Computed values

Compound	Symmetry	System	Theory	Result
As2Ni8P	C2/m, monoclinic	+0.8% isotropic strain within the (001) plane	SOGGA	density of electronic states g(E) within roughly 0.4 eV on either side of the Fermi level 0.579 states/eV per atom
As6Cu6Hf2Zr	P-31m, trigonal	-	SOGGA11	density of electronic states g(E) within roughly 0.4 eV on either side of the Fermi level 0.187 states/eV per atom
Ta3ReS6Se2	Imm2	+3% biaxial strain in the (010) plane, other dimensions held	rVV10	density of electronic states g(E) within roughly 0.4 eV on either side of the Fermi level 0.418 states/eV per atom; strain-induced change in total energy 25.32 meV per atom; mean in-plane stress (negative in compression) 6.285 GPa
ordered WSe1.2Te0.8	P-3m1, trigonal	-	EV93	density of electronic states g(E) within roughly 0.4 eV on either side of the Fermi level 0.391 states/eV per atom